First-principles data

Task: estimate the TPSSh result for a Cd-for-Zn substitution in SnZnCu2O4 (C2/m) (substituted fraction x = 1/4).
Answer: theoretical widest gap near the Fermi level 1.211 eV and theoretical gap between filled and empty levels 1.211 eV

Q: What does BLYP give for the (101) surface of Sc8InS4 (I4/m) (3.4 Å film)?
A: The density of states within about 0.2 eV of the Fermi level is 1.593 states/eV per atom.

Task: estimate the HSE06 hybrid DFT result for a (001)-oriented surface of Zr4N5 (C2/m) (13.6-Å-thick slab).
Answer: work function 3.26 eV

Q: What does MS-PBEl give for a neutral Mg monovacancy (13-fold site) in GaMg2 (P31m) (54-atom simulation cell, Ga-rich chemical potentials) (remark: doubtful: it includes the strain energy of another functional's geometry)?
A: The formation energy is 0.79 eV.

Task: estimate the HSE12s result for the (100) surface of Mg2Ir2Al (Immm) (7.8 Å film) (remark: doubtful: it includes the strain energy of another functional's geometry).
Answer: surface energy 1.93 J/m²

Task: estimate the r2SCAN meta-GGA result for neutral antisite Ga on the Sb sublattice in GaGeSb (R-3m) (calculated in a cell of 24 atoms).
Answer: density of states within about 0.4 eV of the Fermi level 0.205 states/eV per atom

Q: What does MACE-MPA-0 (machine-learned potential) give for a (110)-oriented surface of Sn5Te6 (C2/m) (12.4-Å-thick slab)?
A: The surface energy is 0.14 J/m².

Task: estimate the r2SCAN+rVV10 result for ScIrCoGa (F-43m).
Answer: density of states within about 0.4 eV of the Fermi level 0.311 states/eV per atom

Q: What does SG4 give for ordered Cd0.5Zn0.5PbAs2 (I-4)?
A: The formation energy is 0.10 eV per atom.

Task: estimate the HSE06 hybrid DFT result for a (10-10)-oriented surface of Al5Si (P-62m) (8.4-Å-thick slab).
Answer: density of states within about 0.2 eV of the Fermi level 0.374 states/eV per atom

Q: What does DFT (PBEsol) give for a P-for-Te substitution in BiKSTe (R3m) (substituted fraction x = 1/7)?
A: The net spin moment of the cell is 0.923 μB and the largest spin moment on one atom is 0.091 μB.

Task: estimate the HSE06 hybrid DFT result for a Sn-for-Ga substitution in rocksalt GaTe (Fm-3m) (substituted fraction x = 1/27) (remark: doubtful).
Answer: density of states within about 0.4 eV of the Fermi level 0.446 states/eV per atom

Q: What does r2SCAN+D4 give for a sheet of ordered In0.75Ga0.25Se0.75S0.25 (Pm) (layer number N = 1) (remark: doubtful)?
A: The ionization energy is 6.13 eV.

Q: What does r2SCAN meta-GGA give for a (11-20)-oriented surface of Cu4AgPt2 (R3m) (5.4-Å-thick slab)?
A: The surface energy is 1.75 J/m².

Task: estimate the HSE06 hybrid DFT result for Br substituting for P in TaP (I41md) (1 in 18).
Answer: theoretical gap between filled and empty levels 0.000 eV

Q: What does MACE-MPA-0 (machine-learned potential) give for the (001) surface of HfTaGe (I4/mmm) (14.6 Å film)?
A: The surface energy is 1.65 J/m².

Q: What does LAK give for a sheet of SiSSe (P2_1/c) (3 layers thick) (remark: doubtful: the cell may not be fully relaxed)?
A: The theoretical smallest direct gap is 3.599 eV.

Q: What does PET-OMat-S (machine-learned potential) give for GaInFe6B (P-6)?
A: The volume is 12.5 Å³ per atom.

Task: estimate the DFT (PBEsol) result for a neutral H vacancy (10-fold site) in a sheet of LuH2Br (32-atom cell) (remark: doubtful: the moment doesn't fit the electron count, so bands are partly filled on this k-mesh).
Answer: theoretical widest gap near the Fermi level 1.206 eV and theoretical gap between filled and empty levels 0.000 eV

Task: estimate the PET-OMat-S (machine-learned potential) result for a neutral Zr monovacancy in CoFeZr4 (I422) (24-atom host supercell, chemical potentials taken from the elemental phases).
Answer: formation energy 2.53 eV

Q: What does DFT (PBEsol) give for Hg6BeMgS8 (F-43m) (remark: doubtful: two programs disagree under PBEsol)?
A: The formation energy is -0.40 eV per atom.

Q: What does DFT-LDA give for a (11-20)-oriented surface of AlCuSe2 (R3m) (7.9-Å-thick slab)?
A: The theoretical band gap is 1.09 eV.
Experiment gives bulk AlCuSe2 (chalcopyrite, I-42d) a band gap of 2.71 eV.

Q: What does DFT (PBEsol) give for Hf2MoNbO8 (C222)?
A: The formation energy is -2.89 eV per atom.

Q: What does LDA+U give for a neutral Mg vacancy (site 2 of 2) in MgCrO4 (C2/m) (24-atom cell)?
A: The net spin moment of the cell is 2 μB and the largest spin moment on one atom is 0.422 μB.